Computed values

- clean Ge(001)-2x1 with its in-plane lattice constant changed by −3.0%, neutral N atom on Ge's site, 1.20 nm² surface cell: HSE06-D3(BJ)//r2SCAN+rVV10 (remark: r2SCAN+rVV10 missed its lab check; includes a rearrangement of the surface; its electronic state is in doubt; may include the trapping of the dopant's carrier) E_seg(9→2), negative = favourable -1.06 eV, E_seg(9→3), site below a dimer row, negative = favourable -1.34 eV
- Ir(100)-adsorbed Ir(CH3C(O)CHC(CH2)O)(CO)2: rev-vdW-DF2 net atoms-in-molecules (AIM) charge of the adsorbate -0.47 e, work function shift on adsorption at 1 adsorbate per 1.86 nm² -0.45 eV, highest unscaled harmonic adsorbate frequency ω_max 3084 cm⁻¹